According to r2SCAN+rVV10//rev-vdW-DF2, the reaction CH3CH2I* → CH2CH2I* + H* on Ru(0001) precovered with 2.0 CH2CHCHCH2 per nm² (1.02 nm² cell) (remark: the same calculation in rev-vdW-DF2 missed its lab check on clean surfaces' barriers; an adsorbed state may be short-lived; the saddle is mainly another motion than the bond's breaking; further bonds break past the saddle; the top lies below the separated reactants or products) has a reverse barrier referenced to the products adsorbed separately of -0.03 eV.